Simulation summary

Formula, Symmetry, Case, measured, Functional, Remark, Result
Pt₄Pd, "C2/m, monoclinic", +0.5% biaxial strain in the (001) plane, -, GGA-PBEsol, -, N(E) within ~0.2 eV of EF 1.818 states/eV per atom; ΔE vs. the undeformed cell 0.666 meV atom⁻¹; average in-plane stress (σxx + σyy)/2 (tensile > 0) 1.378 GPa
ordered SnS₁.₅Se₀.₅, "Ima2, orthorhombic", +2% biaxial strain in the (001) plane, -, GLLB-SC, -, calculated Eg^dir 1.549 eV
Ni₂Cu₃, "I4/mmm, tetragonal", +3% uniaxial strain along [110], -, GGA-PBEsol, -, ΔE vs. the undeformed cell 3.468 meV atom⁻¹; σ_uniaxial (tensile > 0) 3.610 GPa
cadmium metastannate (CdSnO₃), "C2/m, monoclinic", -1% biaxial strain in the (010) plane, "unstrained CdSnO3 (perovskite type, Pnma): density = 7.615 g/cm³ (X-ray cell volume)", GGA-PBEsol, -, cell length a 13.80 Å; lattice constant b 3.312 Å; length of lattice vector c 6.254 Å; theoretical density 6.726 g/cm³; mean nearest-neighbour distance 2.043 Å; shortest Sn–neighbor distance in the first coordination shell 1.963 Å
Mg₇Mn, "Fm3̄m, cubic", on the lattice of Mg7Ti, -, r2SCAN+rVV10, -, calculated band gap 0.00 eV
IGZO (InGaZnO₄), "R3m, rhombohedral", -1.5% uniaxial strain along [0001], -, GGA-PBEsol, -, ΔE vs. the undeformed cell 1.555 meV atom⁻¹; σ_uniaxial (tensile > 0) -2.657 GPa
PdTeSe, C2/m, -, -, r²SCAN, -, N(E) within ~0.2 eV of EF 0.433 states/eV per atom
HfSnGe₂O₈, "Cmm2, orthorhombic", +1.5% biaxial strain in the (001) plane, -, GGA-PBEsol, -, ΔE vs. the undeformed cell 4.679 meV atom⁻¹; average in-plane stress (σxx + σyy)/2 (tensile > 0) 4.844 GPa
cubic Laves phase ScAl₂, -, -, -, GGA-PBEsol, -, V/N 17.8 Å3/atom
Y₂AlCoO₆, "P6̄m2, hexagonal", on the lattice of Y2MnCoO6, -, GGA-PBEsol, -, mean nearest-neighbour distance 1.947 Å; mean Al-site bond distance (CN = 5) 1.936 Å
corundum-type indium sesquioxide, "R3̄c, rhombohedral", -, -, r²SCAN, -, relative energy E_rel (reference: Ia3̄ structure) 20.47 meV atom⁻¹
orthorhombic magnesium germanium nitride, "Pna2₁, orthorhombic", -, -, PBEsol+D3, -, V/N 11.9 Å3/atom
Ba₂SbNbO₆, "P4/mmm, tetragonal", -, -, GGA-PBE, doubtful: it includes the strain energy of another functional's geometry, E_f -2.38 eV per atom
MgCdZn₂Te₄, "Cm, monoclinic", -, -, GGA-PBEsol, doubtful, mean electronic dielectric constant ε∞ 7.907; long-wavelength refractive index n∞ averaged over polarisation directions 2.812
Sn₃As₄, "I4̄3d, cubic", -, -, rev-vdW-DF2, doubtful: the gap is so narrow that the bands may be crossed or inverted, calculated band gap 0.04 eV
Sb₃N₅, "Cmcm, orthorhombic", -1.2% uniaxial strain along [001], -, PET-OMat-S (machine-learned potential), -, ΔE vs. the undeformed cell 1.583 meV atom⁻¹; σ_uniaxial (tensile > 0) -3.030 GPa
ordered Ge₀.₈Si₀.₂, "I4̄m2, tetragonal", -, -, LDA, without LO-TO splitting, maximum zone-center phonon frequency (no LO-TO splitting) 406 cm-1
ZnSbBiS, P4/nmm, at 3 GPa, -, r²SCAN, -, V/N 23.2 Å3/atom
Ba3Mg2Hf3As10, Amm2, -, -, GGA-PBE, -, E_f -0.60 eV per atom
CoZnO₂, "Cm, monoclinic", -0.75% biaxial strain in the (001) plane, -, PBE+U, -, calculated band gap 0.44 eV
Al₂PI, "P6̄m2, hexagonal", -, -, r²SCAN, -, N(E) within ~0.2 eV of EF 0.356 states/eV per atom
ordered Ta₀.₅Nb₀.₅N, "Imm2, orthorhombic", -, -, vdW-DF-cx, -, calculated band gap 0.00 eV
CdMg₂Bi₂, "P3̄m1, trigonal", -, -, HSE, -, calculated band gap 0.00 eV
Ba₃Ru₂CoO₉, "P3̄m1, trigonal", -, -, PBE+U, -, E_f -2.25 eV per atom
MgZn5STe5, P3m1, -, -, r²SCAN, -, theoretical density 5.075 g/cm³; mean nearest-neighbour distance 2.583 Å; cell length a 4.271 Å; length of lattice vector c 21.15 Å; mean Mg-site bond distance (CN = 4) 2.735 Å
SnMo₃Se₂Te₆, "Cm, monoclinic", -, -, rev-vdW-DF2, -, E_f -0.16 eV per atom
SnReS₂Se₂, "P3m1, trigonal", "+1.5% biaxial strain in the (0001) plane, other dimensions held", -, r²SCAN, -, N(E) within ~0.2 eV of EF 0.345 states/eV per atom
AuCuSnBi, P3m1, -, -, LAK, -, N(E) within ~0.2 eV of EF 0.420 states/eV per atom; average Fermi velocity 8.528 10⁵ m/s
MgCr₄O₈, "F4̄3m, cubic", spins alternating (001) planes, -, AM05, doubtful, N(E) within ~0.4 eV of EF 0.640 states/eV per atom
ordered Ta₀.₅Nb₀.₅Mo, "Imm2, orthorhombic", -, -, PET-OMat-S (machine-learned potential), -, lowest Γ-point phonon frequency excluding acoustic modes (imaginary reported as negative) 156.0 cm-1
Ni3Cu, Cmmm, -, -, GGA-PBE, -, theoretical density 8.858 g/cm³; mean nearest-neighbour distance 2.433 Å; cell length a 2.575 Å; lattice constant b 4.177 Å; length of lattice vector c 8.353 Å; minimum distance from Ni to any other atom 2.426 Å
InGa₂AlAs₄, "R3m, rhombohedral", -3% uniaxial strain along [0001], -, GGA-PBE, doubtful: the gap is so narrow that the bands may be inverted, CBM effective mass 0.03 m₀